Within r2SCAN+rVV10, a neutral Ta interstitial in K3Ta2PbO9 in P-3m1 (30-atom cell, from the pure elements) is found to have a defect formation energy of -4.7 eV.

A neutral Pt-site vacancy (next to 3 Ni, 5 Pd and 4 Pt) in Pt4Pd3Ni in C2/m (32-atom host supercell, chemical potentials taken from the elemental phases) was studied in SOGGA (remark: doubtful: it includes the strain energy of another functional's geometry), where its defect formation energy equals 1.9 eV.

Within r²SCAN, a neutral Ni antisite on the Hf site in HfRh4NiZn2 in P4/mmm (32-atom host supercell, chemical potentials taken from the elemental phases) is found to have a defect formation energy of 3.1 eV.

A neutral Se-on-S antisite (site 2 of 2) in In3Se2S in P3m1 (36-atom cell, from the pure elements) was studied in r2SCAN+D3(BJ), where its defect formation energy equals 0.2 eV.

Within PET-OMat-S (machine-learned potential), a neutral Bi interstitial in TaBi6O12 in R-3 (38-atom cell, from the pure elements) is found to have a defect formation energy of 0.8 eV.

Within r²SCAN, a neutral Pd-on-In antisite (next to 1 Al, 5 In and 8 Pd) in Pd4In3Al in P4/mmm (32-atom cell, from the pure elements) (remark: doubtful) is found to have a defect formation energy of 0.3 eV.

Within r2SCAN+D3(BJ), a neutral N-site vacancy (site 4 of 5) in ordered In0.2Ga0.8N in Cm (30-atom host supercell, chemical potentials taken from the elemental phases) is found to have a defect formation energy of 2.9 eV.

A neutral Ir-site vacancy (site 2 of 3) in La2Ir4CuGa3 in P-4m2 (30-atom host supercell, chemical potentials taken from the elemental phases) was studied in r²SCAN, where its defect formation energy equals 1.4 eV.

A neutral Te-site vacancy (6-fold site) in Pd2Te3 in R-3m (Pd-rich limit, 35-atom supercell) was studied in mBEEF (remark: doubtful: it includes the strain energy of another functional's geometry), where its defect formation energy equals 0.7 eV.

Within PET-MAD-S 1.6 (machine-learned potential), a neutral Pd vacancy in Pd2AgCu5 in I4/mmm (32-atom cell, from the pure elements) is found to have a defect formation energy of 1.8 eV.

Within HSE, neutral interstitial O in RuAgO3 in Pmmm (30-atom host supercell, chemical potentials taken from the elemental phases) (remark: doubtful: it includes the strain energy of another functional's geometry) is found to have a defect formation energy of 2.2 eV.

A neutral Li-site vacancy in LiSb3O8 in P21/c (48-atom host supercell, chemical potentials taken from the elemental phases) was studied in r²SCAN, where its defect formation energy equals 6.5 eV.

Within PET-OMat-S (machine-learned potential), a neutral Ag-on-Pt antisite (next to 2 Ag, 2 Hf and 8 Pt) in HfPt6Ag in P4/mmm (32-atom cell, from the pure elements) is found to have a defect formation energy of 0.6 eV.

Within BEEF-vdW, neutral interstitial Ag in Sr2Pd3AgBi4 in P-4m2 (30-atom host supercell, chemical potentials taken from the elemental phases) (remark: doubtful: it includes the strain energy of another functional's geometry) is found to have a defect formation energy of 1.1 eV.

A neutral Te-site vacancy in Ti5Te4 in I4/m (Ti-rich limit, 27-atom supercell) was studied in DFT-LDA (remark: doubtful: it includes the strain energy of another functional's geometry), where its defect formation energy equals 2.5 eV.

A neutral Mg-site vacancy in Ba3Mg2In7 in C2/m (36-atom host supercell, chemical potentials taken from the elemental phases) was studied in SevenNet-0 (machine-learned potential), where its defect formation energy equals 0.4 eV.

A neutral Co vacancy (site 2 of 2) in Co2Pt in Pnma (24-atom cell, Co-rich) was studied in GGA-PBEsol, where its defect formation energy equals 1.7 eV.

A neutral Ge-site vacancy in Y3AgAl3Ge2 in P31m (27-atom host supercell, chemical potentials taken from the elemental phases) was studied in r²SCAN, where its defect formation energy equals 2.3 eV.

A neutral Sc-site vacancy in a sheet of ScSeCl (36-atom host supercell, chemical potentials taken from the elemental phases) was studied in r2SCAN+D3(BJ)-ATM (remark: doubtful: it includes the strain energy of another functional's geometry), where its defect formation energy equals 8.0 eV.

A neutral N-site vacancy (next to 2 Ti and 4 Zr) in Zr2TiN2 in C2/m (30-atom host supercell, chemical potentials taken from the elemental phases) was studied in optPBE-vdW (remark: doubtful: it includes the strain energy of another functional's geometry), where its defect formation energy equals 4.2 eV.

Within MS2, a neutral interstitial O atom in InAl5P2As4 in Pm (24-atom host supercell, chemical potentials taken from the elemental phases) (remark: doubtful: it includes the strain energy of another functional's geometry) is found to have a defect formation energy of -2.2 eV.

A neutral interstitial O atom in Ni6Zn2Ge in P-62m (27-atom host supercell, chemical potentials taken from the elemental phases) was studied in DFT-LDA (remark: doubtful: it includes the strain energy of another functional's geometry), where its defect formation energy equals -0.4 eV.

A neutral Ta antisite on the Al site in TaZnAl2 in P4/mmm (32-atom host supercell, chemical potentials taken from the elemental phases) was studied in r2SCAN+SOC, where its defect formation energy equals 0.3 eV.

Within optB88-vdW, a neutral Ca-site vacancy in inverse perovskite Ca3TlN (40-atom host supercell, chemical potentials taken from the elemental phases) (remark: doubtful: it includes the strain energy of another functional's geometry) is found to have a defect formation energy of 2.8 eV.

Within GAM, a neutral Zr-site vacancy (site 1 of 4) in Zr7CN6 in C2/m (42-atom host supercell, chemical potentials taken from the elemental phases) (remark: doubtful: it includes the strain energy of another functional's geometry) is found to have a defect formation energy of 2.3 eV.

A neutral Sr-site vacancy in SrAuF4 in I4/mcm (24-atom host supercell, chemical potentials taken from the elemental phases) was studied in HSE (remark: doubtful: it includes the strain energy of another functional's geometry), where its defect formation energy equals 8.0 eV.

Within DFT-LDA, a neutral O-site vacancy (3-fold site) in CaNi2P2O8 in R-3 (52-atom host supercell, chemical potentials taken from the elemental phases) (remark: doubtful: it includes the strain energy of another functional's geometry) is found to have a defect formation energy of 4.2 eV.

A neutral Pt vacancy in CaPt4Si2 in P42/mnm (28-atom cell, from the pure elements) was studied in SevenNet-l3i5 (machine-learned potential), where its defect formation energy equals 1.4 eV.

Within GGA-PBEsol, a neutral Ge-site vacancy (site 2 of 7) in ordered Ge1.75Si0.25C in P3m1 (36-atom host supercell, chemical potentials taken from the elemental phases) is found to have a defect formation energy of -2.1 eV.

A neutral Au vacancy (7-fold site) in BaCa2Au2 in Cmc21 (30-atom cell, from the pure elements) was studied in GGA-PBEsol, where its defect formation energy equals 1.5 eV.

Within GGA-PBEsol, a neutral Pt antisite on the Bi site (site 1 of 2) in Sr8PtBi5 in I-4 (28-atom host supercell, chemical potentials taken from the elemental phases) is found to have a defect formation energy of 0.8 eV.

Within r²SCAN, a neutral Sb antisite on the Ga site in Sr5Ga2Sb in Fmmm (32-atom host supercell, chemical potentials taken from the elemental phases) is found to have a defect formation energy of -2.1 eV.